First-principles data

tetragonal (P42/nmc) HfO2 with Te on 3.12% of the cation sites, stress-free, one quasi-random Hf31TeO64 cell by r2SCAN+rVV10 (remark: the tetragonal cell is distorted, and is tetragonal only on average; the cell is held, and may deform if free; the atoms moved further after the cell was relaxed, which leaves some stress) => mean Born charge of tellurium 5.59 e, mean Born charge of hafnium 5.27 e, mean Born charge of oxygen -2.64 e
monoclinic P21/c Hf$_{0.5}$Zr$_{0.5}$O$_{2}$ doped with 12.5% Te on the cation sites, fully relaxed, single Hf$_{14}$Zr$_{14}$Te$_{4}$O$_{64}$ SQS by r2SCAN+rVV10 => mean Born charge of tellurium 5.54 e, mean Born charge of hafnium 5.23 e, mean Born charge of zirconium 5.34 e, mean Born charge of oxygen -2.66 e